Simulation summary

According to DFT (PBEsol), Zr2PtSiGe (I4/m) has a frequency of the lowest Γ-point optical mode (negative values denote imaginary frequencies) of 66.76 cm^-1.

According to DFT (PBEsol), Au₂SiSe₃ (Cc, no. 9) has a frequency of the lowest Γ-point optical mode (negative values denote imaginary frequencies) of 21.54 cm^-1.

At the PET-MAD-S 1.6 (machine-learned potential) level, BaZrP₂ (R3̄m, no. 166) shows a frequency of the lowest Γ-point optical mode (negative values denote imaginary frequencies) of 92.02 cm^-1.

According to optB88-vdW, B2 RuGa (Pm-3m) (-1.5% biaxial strain in the (001) plane) has a frequency of the lowest Γ-point optical mode (negative values denote imaginary frequencies) of 214.2 cm^-1.

According to HSE06+D3, CO2 (Pnma) (at 1 GPa) has a frequency of the lowest Γ-point optical mode (negative values denote imaginary frequencies) of 30.94 cm^-1.

At the MACE-MPA-0 (machine-learned potential) level, V₅RhIn₂ (P4̄m2, no. 115) shows a frequency of the lowest Γ-point optical mode (negative values denote imaginary frequencies) of 57.31 cm^-1.

At the DFT (PBEsol) level, AlAuB4 (P6/mmm) shows a frequency of the lowest Γ-point optical mode (negative values denote imaginary frequencies) of -129.3 cm^-1.

At the PET-OMAD-S (machine-learned potential) level, Li3PO4 (Pnma) (+3% biaxial strain in the (010) plane, other dimensions held) shows a frequency of the lowest Γ-point optical mode (negative values denote imaginary frequencies) of 85.22 cm^-1.

At the PET-OMat-S (machine-learned potential) level, TiPt₇ (I4/mmm, no. 139) shows a frequency of the lowest Γ-point optical mode (negative values denote imaginary frequencies) of 77.33 cm^-1.

According to PET-OMAD-S (machine-learned potential), Pb₂BeSSe₂ (I4mm, no. 107) has a frequency of the lowest Γ-point optical mode (negative values denote imaginary frequencies) of -312.5 cm^-1.

At the vdW-DF-cx level, Cl (Cmce) (at 6 GPa) shows a frequency of the lowest Γ-point optical mode (negative values denote imaginary frequencies) of 49.62 cm^-1.

At the PET-MAD-S 1.6 (machine-learned potential) level, HgCu5 (P4/mmm) shows a frequency of the lowest Γ-point optical mode (negative values denote imaginary frequencies) of 72.62 cm^-1.